First-principles data

Cd₄SiTe₆ in Cc; HSE06; theoretical VBM–CBM gap 1.11 eV
ScRh₂In in Fm3̄m; HSE06; theoretical VBM–CBM gap 0.00 eV
LaNd₆BiO₁₂ in R3̄; HSE06 (remark: 4f levels left out); theoretical VBM–CBM gap 4.05 eV
K₃TlPt₂Te₄ in C2; HSE06; theoretical VBM–CBM gap 1.45 eV
LaWSbO₆ in P2₁/c; r2SCAN; theoretical VBM–CBM gap 3.12 eV
Mg₂Ti₅N₈ in C2/m; r2SCAN; theoretical VBM–CBM gap 0.59 eV
RbAgGeF₆ in P6₃mc; HSE06; theoretical VBM–CBM gap 5.10 eV
double perovskite Ca₂InTaO₆; HSE06; theoretical VBM–CBM gap 5.69 eV
Ca₂NiCuAs₂ in P6̄m2; HSE06; theoretical VBM–CBM gap 0.00 eV
Ac₂Ti₂O₇ in Cmc2₁; r2SCAN; theoretical VBM–CBM gap 3.28 eV
magnesium orthotitanate in P2/c; r2SCAN; theoretical VBM–CBM gap 3.66 eV
Cs₂ThSe₃ in P2₁/m; HSEsol; theoretical VBM–CBM gap 2.66 eV